Q: What does r²SCAN give for W in dilute solid solution in Hf2GaN [P63/mmc]?
A: The solution energy of W is 1.18 eV, the enthalpy of solution of W at saturation is 1.18 eV and the W impurity relaxation volume Ω_rel is 1.6 Å^3.

Task: estimate the r²SCAN result for W in dilute solid solution in FeB-type HfB [Pnma].
Answer: solution energy of W 0.37 eV, enthalpy of solution of W at saturation 0.62 eV and W impurity relaxation volume Ω_rel -7.0 Å^3

Q: What does r²SCAN give for W in dilute solid solution in Hf8C4N [R-3m]?
A: The solution energy of W is 1.21 eV, the enthalpy of solution of W at saturation is 1.41 eV and the W impurity relaxation volume Ω_rel is -5.6 Å^3.

Task: estimate the r²SCAN result for W in dilute solid solution in Ti6GaC [R-3].
Answer: solution energy of W 0.50 eV, enthalpy of solution of W at saturation 0.61 eV and W impurity relaxation volume Ω_rel 1.8 Å^3

Task: estimate the r²SCAN result for W in dilute solid solution in Ta5NbC4 [C2/m].
Answer: solution energy of W 0.39 eV, enthalpy of solution of W at saturation 0.39 eV and W impurity relaxation volume Ω_rel -2.4 Å^3